crystal, symmetry, functional, volumetric mass density [g cm⁻³], formation energy with respect to competing phases [meV atom⁻¹], cohesive energy (E_coh) [eV atom⁻¹]
Na2LiBr3, Cmc2_1, GGA-PBE, 2.98, 23, 2.88